Task: estimate the r²SCAN result for AgZn₁₄Al (space group Amm2).
Answer: 450 nm reflectance 85 %, 550 nm reflectance 82 %, 633 nm reflectance 79 % and 650 nm reflectance 78 %

Q: What does r²SCAN give for MnAl₂ (space group Pnma)?
A: The 450 nm reflectance is 52 %, the 550 nm reflectance is 54 %, the 633 nm reflectance is 55 % and the 650 nm reflectance is 55 %.